InSbTe3 in Pnma, #62, atomically thin sheet, 1 layer
functional: r²SCAN+rVV10+SOC
harmonic mean of the directional hole effective masses: 0.373 m_0

Cs4ZnCdSb2H2 in Pm, #6
functional: r2SCAN
remark: doubtful
harmonic mean of the directional hole effective masses: 0.409 m_0

Ti2Pd2GaBi in I-42d
functional: TASK
harmonic mean of the directional hole effective masses: 0.825 m_0

BaSr2TaN3 in Amm2
functional: LAK
remark: doubtful
harmonic mean of the directional hole effective masses: 1.141 m_0

Mg3Se2Te in Cc, #9
functional: r²SCAN+rVV10
remark: doubtful
harmonic mean of the directional hole effective masses: 0.925 m_0

Cs4Sn2Br3ClI4 in C2/m, #12
functional: r2SCAN
harmonic mean of the directional hole effective masses: 0.208 m_0
enthalpy of mixing ΔH_mix from the I4/mmm end members Cs2SnCl2I2 and Cs2SnBr2I2: 0.849 meV atom⁻¹

SrAg2Te2 in P-3m1
functional: PBEsol
harmonic mean of the directional hole effective masses: 0.183 m_0

B2Al8P2Sb7As in Pm
functional: MVS
harmonic mean of the directional hole effective masses: 0.258 m_0

Cd8TeSe4S3 in Cm
functional: PBEsol
harmonic mean of the directional hole effective masses: 0.201 m_0
enthalpy of mixing ΔH_mix from the Pmc21 end members Cd2SeS and Cd2TeSe: 10.72 meV atom⁻¹

GaAlSe3 in C2/m, #12, atomically thin sheet, 2 layers
functional: vdW-DF-C09
harmonic mean of the directional hole effective masses: 2.623 m_0

La3LuO6 in Cm
functional: r2SCAN
remark: doubtful
harmonic mean of the directional hole effective masses: 2.708 m_0

Rb6TaNbSe6Te2 in Cm, #8
functional: LDA
harmonic mean of the directional hole effective masses: 1.216 m_0

copper sulfate in P21/m, #11, atomically thin sheet, 1 layer
functional: r²SCAN+D3(BJ)
remark: not the ground state; doubtful
harmonic mean of the directional hole effective masses: 3.421 m_0

ordered In0.5Ga0.5Se in P3m1, #156
functional: LDA
remark: doubtful: the gap is so narrow that the bands may be inverted
harmonic mean of the directional hole effective masses: 0.104 m_0

K2Na2OBr2 in I4/mmm, #139
functional: LDA
remark: doubtful
harmonic mean of the directional hole effective masses: 1.194 m_0

Ba4AsBr5 in Immm, #71
functional: LDA
harmonic mean of the directional hole effective masses: 2.331 m_0

CsRbPdS2 in Imm2
functional: mTASK
remark: doubtful
harmonic mean of the directional hole effective masses: 1.465 m_0

Ti2Ni2AlBi in I-42d, #122
functional: LDA
remark: doubtful
harmonic mean of the directional hole effective masses: 1.254 m_0

ZrPtSSe3 in Pm, sheet, 3 layers
functional: rVV10
remark: doubtful: the gap is so narrow that the bands may be inverted
harmonic mean of the directional hole effective masses: 1.447 m_0

MgVI4 in P2/m, #10
functional: HSE06+D3
harmonic mean of the directional hole effective masses: 2.480 m_0
largest single-site spin moment (m_max): 2.681 μ_B

SrMnF6 in R-3m
functional: r2SCAN
harmonic mean of the directional hole effective masses: 4.260 m_0
largest single-site spin moment (m_max): 2.565 μ_B

TaV3Se10 in Pm, #6
functional: r²SCAN+D3(BJ)
harmonic mean of the directional hole effective masses: 0.760 m_0
enthalpy of mixing ΔH_mix from the Pmmn end members V2Se5 and Ta2Se5: 4.370 meV atom⁻¹

Mg3BeCd2Se6 in P1, #1
functional: mTASK
harmonic mean of the directional hole effective masses: 0.592 m_0

CaCdI4 in C2/m, #12
functional: TASK
remark: doubtful
harmonic mean of the directional hole effective masses: 1.088 m_0